r2SCAN predicts that a chemically disordered alloy of Ge$_{x}$Zr$_{1-x}$O$_{2}$ (x = 0.929) in P4$_{2}$/mnm has an average germanium–oxygen nearest-neighbour (NN) separation of 1.89 Å and an average zirconium–oxygen nearest-neighbour (NN) separation of 2.05 Å.
r2SCAN predicts that a chemically disordered alloy of RuSi$_{1-x}$Sc$_{x}$ (x = 0.267) in Pm-3m has an average ruthenium–silicon nearest-neighbour (NN) separation of 2.56 Å and an average ruthenium–scandium nearest-neighbour (NN) separation of 2.66 Å.
r2SCAN gives a chemically disordered alloy of Bi$_{x}$Sb$_{1-x}$O$_{2}$ (x = 0.25) in C2/c an average bismuth–oxygen nearest-neighbour (NN) separation of 2.16 Å and an average antimony–oxygen nearest-neighbour (NN) separation of 2.04 Å.
r²SCAN+U gives a random alloy of V0.5Ge0.5O2 in P42/mnm an average vanadium–oxygen nearest-neighbour (NN) separation of 1.92 Å and an average germanium–oxygen nearest-neighbour (NN) separation of 1.89 Å.
r2SCAN predicts that a chemically disordered alloy of Cu$_{2}$CdSiSe$_{3}$S in Pmn2$_{1}$ has an average copper–selenium nearest-neighbour (NN) separation of 2.42 Å, an average copper–sulfur nearest-neighbour (NN) separation of 2.29 Å, an average cadmium–selenium nearest-neighbour (NN) separation of 2.66 Å, an average cadmium–sulfur nearest-neighbour (NN) separation of 2.58 Å, an average silicon–selenium nearest-neighbour (NN) separation of 2.30 Å and an average silicon–sulfur nearest-neighbour (NN) separation of 2.16 Å.
r²SCAN+U predicts that a chemically disordered alloy of Ni$_{x}$Ca$_{1-x}$Nb$_{2}$O$_{6}$ (x = 0.917) in Pbcn has an average nickel–oxygen nearest-neighbour (NN) separation of 2.07 Å and an average calcium–oxygen nearest-neighbour (NN) separation of 2.26 Å.
r²SCAN+rVV10 gives a random alloy of W0.875Cr0.125Te2 in P63/mmc an average tungsten–tellurium nearest-neighbour (NN) separation of 2.73 Å and an average chromium–tellurium nearest-neighbour (NN) separation of 2.68 Å.
r²SCAN+rVV10 gives a chemically disordered alloy of Pt$_{x}$Po$_{1-x}$S$_{2}$ (x = 0.857) in P-3m1 an average platinum–sulfur nearest-neighbour (NN) separation of 2.40 Å and an average polonium–sulfur nearest-neighbour (NN) separation of 2.69 Å.
r2SCAN gives a chemically disordered alloy of Y$_{1.5}$In$_{4.5}$WO$_{12}$ in R-3 an average yttrium–oxygen nearest-neighbour (NN) separation of 2.28 Å and an average indium–oxygen nearest-neighbour (NN) separation of 2.21 Å.
r2SCAN predicts that a chemically disordered alloy of CuGa$_{x}$B$_{1-x}$S$_{2}$ (x = 0.5) in I-42d has an average gallium–sulfur nearest-neighbour (NN) separation of 2.27 Å and an average boron–sulfur nearest-neighbour (NN) separation of 1.97 Å.
r²SCAN+U predicts that a chemically disordered alloy of LaTi$_{x}$Sc$_{1-x}$O$_{3}$ (x = 0.125) in Pnma has an average titanium–oxygen nearest-neighbour (NN) separation of 2.07 Å and an average scandium–oxygen nearest-neighbour (NN) separation of 2.10 Å.
r²SCAN+U gives a chemically disordered alloy of Mo$_{x}$Mn$_{1-x}$O$_{2}$ (x = 0.5) in P4$_{2}$/mnm an average molybdenum–oxygen nearest-neighbour (NN) separation of 1.98 Å and an average manganese–oxygen nearest-neighbour (NN) separation of 2.02 Å.
r2SCAN predicts that a random alloy of BaFeIrP2 in I4/mmm has an average iron–phosphorus nearest-neighbour (NN) separation of 2.26 Å and an average iridium–phosphorus nearest-neighbour (NN) separation of 2.33 Å.
r²SCAN+rVV10 gives a chemically disordered alloy of Hf(S$_{1-x}$Te$_{x}$)$_{2}$ (x = 0.7595) in P-3m1 an average hafnium–sulfur nearest-neighbour (NN) separation of 2.54 Å and an average hafnium–tellurium nearest-neighbour (NN) separation of 2.88 Å.
r²SCAN+U gives a chemically disordered alloy of GdV$_{x}$Cr$_{1-x}$O$_{3}$ (x = 0.5) in Pnma an average vanadium–oxygen nearest-neighbour (NN) separation of 2.02 Å and an average chromium–oxygen nearest-neighbour (NN) separation of 2.00 Å.
r²SCAN+rVV10 gives a chemically disordered alloy of LaTe$_{1-x}$Bi$_{x}$ (x = 0.5) in Fm-3m an average lanthanum–tellurium nearest-neighbour (NN) separation of 3.27 Å and an average lanthanum–bismuth nearest-neighbour (NN) separation of 3.27 Å.
r2SCAN gives a random alloy of Fe0.254Pt0.746 in Fm-3m a mean separation between nearest-neighbor iron atoms of 2.83 Å, an average iron–platinum nearest-neighbour (NN) separation of 2.70 Å and a mean separation between nearest-neighbor platinum atoms of 2.78 Å.
r²SCAN+U predicts that a chemically disordered alloy of NiTi$_{x}$Mn$_{1-x}$O$_{3}$ (x = 0.5) in R-3 has an average titanium–oxygen nearest-neighbour (NN) separation of 1.97 Å and an average manganese–oxygen nearest-neighbour (NN) separation of 1.91 Å.
r2SCAN gives a chemically disordered alloy of InTa$_{x}$Nb$_{1-x}$O$_{4}$ (x = 0.25) in P2/c an average tantalum–oxygen nearest-neighbour (NN) separation of 2.00 Å and an average niobium–oxygen nearest-neighbour (NN) separation of 2.01 Å.
r2SCAN predicts that a random alloy of Sc0.233Ca0.767S in Fm-3m has an average scandium–sulfur nearest-neighbour (NN) separation of 2.70 Å and an average calcium–sulfur nearest-neighbour (NN) separation of 2.81 Å.
r2SCAN gives a chemically disordered alloy of Y$_{6}$W$_{0.5}$Te$_{0.5}$O$_{12}$ in R-3 an average tungsten–oxygen nearest-neighbour (NN) separation of 1.94 Å and an average tellurium–oxygen nearest-neighbour (NN) separation of 1.95 Å.
r²SCAN+U gives a random alloy of SrMo0.5Fe0.5O3 in Pm-3m an average molybdenum–oxygen nearest-neighbour (NN) separation of 1.96 Å and an average iron–oxygen nearest-neighbour (NN) separation of 2.02 Å.
r2SCAN predicts that a chemically disordered alloy of Al$_{3.5}$Co$_{0.5}$C$_{3}$ in R-3m has an average aluminum–carbon nearest-neighbour (NN) separation of 2.05 Å and an average cobalt–carbon nearest-neighbour (NN) separation of 2.05 Å.